Computed values

The neutral V_Si defect (site 3 of 3) in Ge2Si5C (Pmm2) (32 atoms/cell) was studied in DFT-r2SCAN, where its density of states within about 0.4 eV of the Fermi energy equals 0.174 states/eV per atom.

Within PET-OMat-S (machine-learned potential), a neutral Zr vacancy in Zr3Si3N8 (R3) (28-atom cell, from the pure elements) is found to have a ΔEf of 10.57 eV.

Al8P4SbAs3 (R3m) was studied in DFT-PBE (remark: doubtful: it includes the strain energy of another functional's geometry), where its ΔH_mix relative to Al2PAs (R3m) and Al2PSb (R3m) equals 8.965 meV/atom.

The Nb_W defect (next to 6 Mo and 2 W) in W3Mo5 (Pmmm) (8.33% Nb doping) was studied in DFT-PBE, where its density of states within about 0.4 eV of the Fermi energy equals 0.562 states/eV per atom.

The (11-20) facet of LuHf2Zr (P-6m2) (8.1 Å thick) was studied in DFT-PBEsol, where its density of states within about 0.2 eV of the Fermi energy equals 1.185 states/eV per atom.

Within DFT-PBEsol, the (11-20) facet of PtPd2Bi3 (R-3c) (3.7 Å thick) (remark: doubtful) is found to have a density of states within about 0.2 eV of the Fermi energy of 0.688 states/eV per atom.

Within DFT-PBE, the (11-20) surface of BiSb (R3m) (6.7 Å film) is found to have a CBM depth below vacuum of 4.30 eV.

The C_N defect (site 1 of 6) in In5AlN6 (P3m1) (1 in every 18 substituted) was studied in DFT-PBEsol, where its length of lattice vector a equals 3.460 Å, its c-axis length equals 17.00 Å, its avg. dopant–NN distance (4 neighbors) equals 2.149 Å and its ΔV/V (per-atom volumes) equals 0.376 %.